Within RPBE//r²SCAN+rVV10, the reaction Al(hfac)2* + F* + Hhfac(g) → Al(hfac)3* + HF(g) at a top Al atom (originally bonded to 3 F and 3 O) on fluorinated α-Al2O3(0001) with 10.2 F/nm² (1.37 nm² supercell with the surface rebuilt) (remark: not checked against measurements; a state may be metastable; crowded by its periodic images; the starting site has a lower form; the surface has many rebuilt forms, and lower ones may exist) is found to have a ligand-uptake reaction energy of 0.82 eV.
The reaction Hf* + F* + HI(g) → HfI* + HF(g) at a top Hf atom (originally bonded to already come out onto the surface, 6.3 Å from its site, and has 6 F) on fluorinated (-111) facet of m-HfO2 carrying 18.3 F per square nanometre (1.31 nm² supercell with the surface rebuilt) was studied in r²SCAN+rVV10 (remark: not checked against measurements; the surface has many rebuilt forms, and lower ones may exist; the surface is metastable, as it has a lower form), where its ligand-uptake reaction energy equals 0.36 eV.
The reaction Al(NMe2)* + F* + HNMe2(g) → Al(NMe2)2* + HF(g) at a top Al atom (originally bonded to 5 F) on α-AlF3(01-12) at its fivefold site (1.92 nm² cell) was studied in RPBE//r²SCAN+rVV10 (remark: not checked against measurements; a state may be metastable), where its ligand-uptake reaction energy equals 1.65 eV.